Computed values

Q: What does Stillinger-Weber (force field) give for Hg2CdSTe2 (I-4m2)?
A: The elastic constant C44 is 22.51 GPa, the ν_VRH is 0.334, the longitudinal sound velocity v_l (polycrystalline) is 3.194 km s⁻¹, the transverse wave speed c_T in a polycrystalline solid is 1.596 km s⁻¹ and the θ_D from the mean sound velocity is 170.3 K.

Q: What does PET-OMat-S (machine-learned potential) give for Zr5Ru4In (P4/mmm, no. 123)?
A: The elastic constant C44 is 52.09 GPa, the ν_VRH is 0.331, the longitudinal sound velocity v_l (polycrystalline) is 4.721 km s⁻¹, the transverse wave speed c_T in a polycrystalline solid is 2.374 km s⁻¹ and the θ_D from the mean sound velocity is 299.5 K.

Task: estimate the GGA-PBEsol result for Ti4IrRh3As4 (P-43m, no. 215) (at the lattice parameters of Hf4IrRh3As4).
Answer: elastic constant C44 64.78 GPa, ν_VRH 0.298, longitudinal sound velocity v_l (polycrystalline) 4.889 km s⁻¹, transverse wave speed c_T in a polycrystalline solid 2.622 km s⁻¹ and θ_D from the mean sound velocity 331.6 K

Q: What does SevenNet-l3i5 (machine-learned potential) give for Mn4Ga2GeC (P-3m1, no. 164)?
A: The elastic constant C44 is 67.86 GPa, the ν_VRH is 0.299, the longitudinal sound velocity v_l (polycrystalline) is 4.449 km s⁻¹, the transverse wave speed c_T in a polycrystalline solid is 2.381 km s⁻¹ and the θ_D from the mean sound velocity is 341.1 K.

Task: estimate the HSE06 hybrid DFT result for LiZrIrSn (F-43m, no. 216).
Answer: elastic constant C44 111.2 GPa, ν_VRH 0.267, longitudinal sound velocity v_l (polycrystalline) 5.144 km s⁻¹, transverse wave speed c_T in a polycrystalline solid 2.902 km s⁻¹ and θ_D from the mean sound velocity 376.4 K

Task: estimate the MACE-MPA-0 (machine-learned potential) result for Mg3TaAu4 (P4/mmm).
Answer: elastic constant C44 63.34 GPa, ν_VRH 0.344, longitudinal sound velocity v_l (polycrystalline) 3.430 km s⁻¹, transverse wave speed c_T in a polycrystalline solid 1.671 km s⁻¹ and θ_D from the mean sound velocity 214.5 K

Q: What does PET-OMat-S (machine-learned potential) give for Rb3SbSeTe3 (R3m)?
A: The elastic constant C44 is 5.13 GPa, the ν_VRH is 0.290, the longitudinal sound velocity v_l (polycrystalline) is 1.973 km s⁻¹, the transverse wave speed c_T in a polycrystalline solid is 1.072 km s⁻¹ and the θ_D from the mean sound velocity is 101.2 K.

Task: estimate the PET-MAD-S 1.6 (machine-learned potential) result for Li2RaGeSe4 (I-42m, no. 121).
Answer: elastic constant C44 17.33 GPa, ν_VRH 0.328, longitudinal sound velocity v_l (polycrystalline) 3.569 km s⁻¹, transverse wave speed c_T in a polycrystalline solid 1.805 km s⁻¹ and θ_D from the mean sound velocity 199.8 K

Task: estimate the EAM (force field) result for Fe7Ni9 (I4/mmm, no. 139) (remark: not the ground state; doubtful: it relaxed to a cell whose proportions differ from the given one's by over 8%).
Answer: elastic constant C44 106.9 GPa and ν_VRH 0.325

Task: estimate the MACE-MPA-0 (machine-learned potential) result for Co2AgNi (P4/mmm, no. 123).
Answer: elastic constant C44 104.7 GPa, ν_VRH 0.309, longitudinal sound velocity v_l (polycrystalline) 5.298 km s⁻¹, transverse wave speed c_T in a polycrystalline solid 2.785 km s⁻¹ and θ_D from the mean sound velocity 397.6 K

Q: What does PET-OMAD-S (machine-learned potential) give for Zr3TiAs4 (P3m1)?
A: The elastic constant C44 is 117.2 GPa, the ν_VRH is 0.276, the longitudinal sound velocity v_l (polycrystalline) is 5.530 km s⁻¹, the transverse wave speed c_T in a polycrystalline solid is 3.078 km s⁻¹ and the θ_D from the mean sound velocity is 381.9 K.

Q: What does PET-OMat-S (machine-learned potential) give for GaSiP (R3m, no. 160)?
A: The elastic constant C44 is 45.64 GPa, the ν_VRH is 0.230, the empirically estimated Vickers hardness is 7.962 GPa, the longitudinal sound velocity v_l (polycrystalline) is 6.609 km s⁻¹, the transverse wave speed c_T in a polycrystalline solid is 3.916 km s⁻¹ and the θ_D from the mean sound velocity is 470.1 K.

Q: What does PET-MAD-S 1.6 (machine-learned potential) give for LiAgB2S4 (I-4)?
A: The elastic constant C44 is 45.58 GPa, the ν_VRH is 0.304, the longitudinal sound velocity v_l (polycrystalline) is 5.985 km s⁻¹, the transverse wave speed c_T in a polycrystalline solid is 3.177 km s⁻¹ and the θ_D from the mean sound velocity is 423.6 K.

Task: estimate the SevenNet-0 (machine-learned potential) result for InSnO3 (P-31m, no. 162).
Answer: elastic constant C44 6.47 GPa, ν_VRH 0.370, longitudinal sound velocity v_l (polycrystalline) 4.168 km s⁻¹, transverse wave speed c_T in a polycrystalline solid 1.893 km s⁻¹ and θ_D from the mean sound velocity 242.2 K

Q: What does PET-OMat-S (machine-learned potential) give for Sc4Ag2LiAl (R-3m, no. 166)?
A: The elastic constant C44 is 23.81 GPa, the ν_VRH is 0.313, the longitudinal sound velocity v_l (polycrystalline) is 4.813 km s⁻¹, the transverse wave speed c_T in a polycrystalline solid is 2.510 km s⁻¹ and the θ_D from the mean sound velocity is 306.5 K.

Q: What does CHGNet 0.3.0 (machine-learned potential) give for La2NiTiO6 (R-3, no. 148) (remark: not the ground state)?
A: The elastic constant C44 is 52.15 GPa, the ν_VRH is 0.339, the longitudinal sound velocity v_l (polycrystalline) is 5.921 km s⁻¹, the transverse wave speed c_T in a polycrystalline solid is 2.920 km s⁻¹ and the θ_D from the mean sound velocity is 422.4 K.